Simulation summary

Crystal; Symmetry; Case; Functional; Remark; Surface energy [J/m2]
ZnInON (010); #29; -; r2SCAN; -; 0.90
Cs₅Bi₂ (101̄4); #166; -; r2SCAN; -; 0.19
CuBe₂GaSe₄ (103); #82; -; r2SCAN+rVV10; -; 0.75
RbLaS₂ (101̄4); #166; -; r2SCAN; -; 0.38
Mo5Cr11; Pm; (110) surface; r2SCAN+rVV10; -; 3.03
CaTi₂O₄ (131); #63; -; r2SCAN; -; 1.19
NbVP (112); #62; -; r2SCAN; -; 2.07
Zn₂Sn₂Sb₃P (311̄); #5; -; r2SCAN; -; 0.51
MnP-type iridium monosilicide (111); -; -; r2SCAN; -; 2.06
La₂SeS₂ (011̄1); #164; -; r2SCAN; -; 0.48
MgTa₂N₃ (112̄2); #193; -; r2SCAN; -; 2.47
Li₂Ga₇ (101̄4); #160; -; r2SCAN; may be polar; 0.87